Calculated properties

Task: estimate the DFT-r2SCAN result for Al incorporated on the Hf sublattice in ordered Hf0.5Zr0.5O2 in #7 (μ_tot(q = 0) = 1 μB, μ_tot(q = -1) = 0 μB) (remark: the same atoms are lower as another defect; the host also self-traps holes; such energies were too low in their lab check).
Answer: vertical photoionisation energy for hole release from charge state 0 1.69 eV

Q: What does HSE06 on r2SCAN geometries give for an O atom (bonded to 2 Ga and 1 Zn; to 2 Ga and 2 Zn without the defect; 2.19 Å from the defect) at an O vacancy (charge +2; the missing O was bonded to 2 Ga and 2 Zn; nearest metals Ga at 2.2 Å, Zn at 2.4 Å, Zn at 2.5 Å, Ga at 2.6 Å and Ga at 3.2 Å) in amorphous Ga-Zn oxide (Ga:Zn = 1:1) (remark: such values missed their lab check; a learned potential made the glass)?
A: The NQCC C_Q for ¹⁷O is 5.59 MHz.

Task: estimate the PBEsol on r2SCAN geometries result for Al on N's site (2.0 Å into the amorphous SiO2 from the electrode's outer plane; nearest its centre are Al at 0.0 Å, O at 1.8 Å and O at 1.8 Å) in a stack of TiN(001)/a-SiO2/TiN(001) stack with 1.7 extra O atoms per nm² (remark: atoms' shifts narrowly missed their lab check; one small model of the interface; atoms move off their sites).
Answer: initial-state shift in the 2p binding energy of one silicon atom caused by the defect centered 3.2 Å away 0.39 eV, initial-state shift in the 2p binding energy of one titanium atom caused by the defect centered 3.3 Å away -0.21 eV, initial-state shift in the 1s binding energy of one oxygen atom caused by the defect centered 3.3 Å away 0.43 eV, initial-state shift in the 1s binding energy of one nitrogen atom caused by the defect centered 3.3 Å away 0.06 eV, initial-state shift in the 1s binding energy of one nitrogen atom caused by the defect centered 3.4 Å away 0.15 eV and initial-state shift in the 1s binding energy of one nitrogen atom caused by the defect centered 3.5 Å away 0.29 eV

Q: What does DFT-HSE06 give for a defect pair of Y incorporated on the Hf sublattice and S incorporated on the O sublattice in baddeleyite-type HfO2 (charge 0, spin 1/2, on the O site with 3 Hf at a mean 2.08 Å, about C1 symmetry, nucleus: O with 3 Hf at 2.11 to 2.24 Å and 1 Y at 2.32 Å, 2.92 Å from the atom with the most spin) (remark: this charge is never the stable one)?
A: The oxygen-17 hyperfine interaction tensor eigenvalue closest to zero is -7.27 MHz, the ¹⁷O principal hyperfine coupling constant (middle by magnitude) is -7.31 MHz, the largest-magnitude principal value of the ¹⁷O hyperfine tensor is -24.4 MHz and the core spin-polarisation contribution to A_iso(¹⁷O) is 4.59 MHz.

Task: estimate the TASK on r2SCAN geometries result for W_Zn-doped Zn2SnO4 (P4122) at 3.12% Zn-site occupancy, 7.7×10²⁰ cm⁻³ (r2SCAN cell dimensions of the dopant-free crystal, periodic neutral dopants on 6-coordinate sites with O ligands, local point group 2, spin-orbit effects excluded) (remark: not checked against measurements).
Answer: εF − εc 0.873 eV

Q: What does HSE06 on r2SCAN geometries give for an O atom (bonded to 3 In and 1 Ga; 3.88 Å from the defect) at an O vacancy with one H 4.3 Å away (charge -1; as H on metal; the missing O was bonded to 2 In and 1 Ga; the metals nearest to the vacant site are In at 1.8 Å, In at 2.0 Å, In at 2.2 Å, In at 2.3 Å and In at 3.8 Å) in amorphous indium-gallium oxide (2:1 In:Ga) (remark: such values missed their lab check; a learned potential made the glass; it may ionize in a larger cell; metals trap two of the electrons, and in HSE06 such forms are almost never as stable as charge +1)?
A: The NQCC C_Q for ¹⁷O is 2.19 MHz.

Task: estimate the HSE06 ΔSCF on r2SCAN+rVV10 geometries result for a C atom (in C6H17HfN2O; bonded to 2 H, N and C; C-N 1.46 Å, C-C 1.53 Å) of the adsorbed product of the step O-Hf(NEtMe)3* + H2O → O-Hf(NEtMe)2(OH)* + HNEtMe (earlier: Hf(NEtMe)4 binds at O-H and loses NEtMe as HNEtMe) on amorphous InGaZnO4 with 6.9 OH per nm² (coverage 0.86 per nm²) (remark: not checked against measurements; one small patch, and a learned potential made the glass; the surface is metastable, as it has a lower form; the product may have lower forms).
Answer: C 1s binding energy shift relative to C bonded to 2 H, N and C in gas-phase Hf(NEtMe)4 -1.10 eV

Q: What does harmonic transition-state theory on RPBE//rev-vdW-DF2 give for the reaction CHC(O)CHC(O)O* + O* → CC(O)CHC(O)O* + OH* on Pt(111)?
A: The log10 of the forward rate constant in site⁻¹ s⁻¹ at 200 °C and unit coverages is -1.0, the log10 of the forward rate constant in site⁻¹ s⁻¹ at 300 °C and unit coverages is 1.5, the log10 of the forward rate constant in site⁻¹ s⁻¹ at 400 °C and unit coverages is 3.2 and the common logarithm of the rate constant of the back reaction in s⁻¹ per site, at 300 °C and unit coverages is 1.0.

Task: estimate the r2SCAN+rVV10 result for the reaction Si-H + HCl → Si-Cl + H2 of one molecule with one Si-H bond in a-Si:H (10% H, H12Si108 cell) (site-averaged over 3 representative bonds) (remark: this method missed its lab check on reaction energies; a learned potential made the glass; some cells of the glass have a lower form).
Answer: ΔE_rxn (vs. free molecule + empty glass, by-product removed to the gas phase, negative = favourable) -0.30 eV

Q: What does r2SCAN+rVV10 give for an isolated Rh atom adsorbed on the basal plane of single-layer 1T-HfS2 (remark: this method missed its lab check on metal adatoms)?
A: The Ead, free-atom reference (negative for exothermic adsorption) is -4.204 eV.

Task: estimate the r2SCAN+rVV10//rev-vdW-DF2 result for the reaction AlH(CH3)2* → AlH(CH3)* + CH3* on Al-terminated RuAl(100) whose surface already holds 11.2 CO per nm² (1.07 nm² surface supercell) (remark: the same calculation in rev-vdW-DF2 missed its lab check on clean surfaces' barriers; an adsorbed state may be short-lived; the layer rearranges into a higher form than its reference, and a lower one may exist; the barrier may be too low, as DFT didn't follow the whole path).
Answer: intrinsic activation energy of the surface step, from the adsorbed reactant 1.63 eV

Q: What does PBEsol on rescaled r2SCAN geometries give for a freestanding [111]-oriented nanowire, 0.77 nm in diameter, of Nb3Al in #223 (24 atoms/cell, cell formula Al6Nb18) (remark: this method missed its lab check on elements' work functions)?
A: The Φ is 3.63 eV.

Task: estimate the r2SCAN+rVV10 result for monolayer NbOBr2 in the NbOI2 structure (biaxial strain ε = -1%, zero polar displacement, lattice fixed to that of the polar phase) (remark: not checked against measurements).
Answer: ΔE relative to the polar phase 4.3 meV per 8-atom cell

Task: estimate the ωB97M-V//r2SCAN+rVV10 result for the reaction O-H* + Ti(OiPr)4 → O-Ti(OiPr)3* + iPrOH (first ligand exchange) on α-Al2O3(0001) after chlorination, bearing 5.1 terminal Cl and 5.1 bridging OH per nm² (surface cell area 1.37 nm²) (remark: not checked against measurements).
Answer: reaction energy after desorption of the gaseous product, relative to the separated reactants -0.58 eV, reaction energy at the most stable site found, from separated reactants to separated products -0.72 eV, product-complex energy relative to the separated reactants (products adsorbed, not yet desorbed) -1.03 eV and ΔE_des of the gaseous product 0.44 eV

Task: estimate the TASK result for V_O near the a-La2O3/a-SiO2 interface (1.6 Å from interface 1 on the amorphous SiO2 side) (remark: one site in one model; shallow levels aren't counted; the defect moves or rebonds away from this site).
Answer: stable defect charge at EF − EV = 0, with EV that of a-La2O3 2 e and q at EF = E_CBM of amorphous La2O3 0.00 e

Q: What does optB88-vdW//rev-vdW-DF2 give for Zr(CH3)CpCl2 adsorbed on Al-terminated D023-ZrAl3(110) (remark: the same calculation in rev-vdW-DF2 missed its lab check)?
A: The formation energy taking Zr(s), CH4(g), HCl(g) and H2(g) as the reference states is 0.61 eV.